DFT results

crystal & space group & case & theory & computed smallest direct gap [eV] \\
\hline
ordered W$_{0.5}$Mo$_{0.5}$Se$_{0.75}$Te$_{1.25}$ & P3m1, no. 156 & biaxially strained by -0.8% in the (0001) plane & GLLB-SC & 0.353 \\